tetragonal TiSb<sub>2</sub>(112)/cubic ZnS(110) stack by r2SCAN+rVV10 with HSE06 band edges (remark: this method failed a lab check: a barrier's change between two metals on one substrate) -> electron barrier 1.42 eV, hole barrier 1.98 eV